formula & case & method & remark & result \\
\hline
amorphous In-Ga-Zn-O (In:Ga:Zn = 5:1:6) & O atom (neighbours Ga at 1.86 Å (which has 3 O), Zn at 1.88 Å (3 O), Zn at 2.01 Å (4 O), In at 2.60 Å (6 O); 2.75 Å from the defect) at an O vacancy (charge +1; the missing O was bonded to 1 In, 1 Ga and 1 Zn; nearest metals Zn at 1.7 Å, Ga at 1.9 Å, In at 2.7 Å, Zn at 3.3 Å and Zn at 3.3 Å) & DFT-r2SCAN & not checked against measurements; a learned potential made the glass; it may ionize in a larger cell; this form is never the stable one in HSE06 & isotropic component of the ¹⁷O hyperfine tensor -38.1 MHz; oxygen-17 principal hyperfine parameter A of smallest magnitude -28.4 MHz; principal ¹⁷O hyperfine coupling constant of intermediate magnitude -28.7 MHz; ¹⁷O hyperfine coupling A_zz (largest-magnitude principal value) -57.1 MHz \\
isolated system of one neutral tellurium atom and one neutral hafnium atom & lowest-energy electronic solution found, classical scattering integral over the repulsive part of the pair potential, energy as E_CM & scalar-relativistic ωB97M-V & not checked against measurements & σ_m at 100 eV 5.75 Å²; σ_m at 300 eV 3.66 Å²; σ_m at 1000 eV 2.07 Å²; σ_m at 3000 eV 1.16 Å² \\
product complex of the gas-phase protolysis CoCp2 + CH3OH → Co(CH3O)Cp + CpH & doublet state & ωB97X-D3(BJ) & - & S − S(separated reactants) at 298 K and 1 bar -160.2 J/(mol K); Hirshfeld partial charge summed over the first reactant's atoms 0.21 e; net unpaired spin population on the atoms from the first reactant 0.93 \\
Si(111):H with one H per top Si & etch step (*Si)GeBr3 + Br(g) → *Si• + GeBr4(g) (Br• breaking the last Ge-Si back bond, from the Ge side), simulation cell with a 1.15 nm² cross-section parallel to the surface & HSE06-D3(BJ)//r²SCAN+rVV10 with a ωB97M-V cluster correction & not checked against measurements; without the halogen atom's spin-orbit coupling & E_ads of the reactant prior to reaction (more negative = stronger binding) -0.19 eV; overall reaction energy, separated reactants to separated products -0.05 eV; final-state energy before desorption, relative to the separated reactants -0.60 eV \\
reaction Co(tmeda)Cl2* + SiH3* → Co(tmeda)Cl* + SiH3Cl* on Si-terminated CoSi2(111) & tmeda: tetramethylethylenediamine & RPBE//rev-vdW-DF2 & this method puts whole depositions too far uphill & ΔE_rxn (species adsorbed separately) 0.09 eV \\
gas-phase dissociation SnMe3(OMe) → SnMe3 + OCH3 & - & r²SCAN-D4//ωB97X-D3(BJ) & not checked against measurements & ΔE_diss(0 K) 3.26 eV \\
a 2-atom Co cluster on monolayer h-BN & lowest form found, unreacted with the surface & r²SCAN+rVV10 & this method missed its lab check; the reference is hcp Co, though this method puts fcc lower & energy per atom relative to the bulk metal 3.29 eV \\
a-SiCN:H (39 at.% H, Si36N22C28H54) & one NH3 molecule, at the minimum-energy site of one simulation cell, centre 2.51 Å from the closest atom of the guest-free glass, closest contact H···H = 2.26 Å & r²SCAN+rVV10 & not checked against measurements; the glass is a bond-switching model & dissolution energy (referenced to the free gas, negative if favorable) -0.52 eV; vibrational zero-point contribution to the solution energy E_sol 0.06 eV \\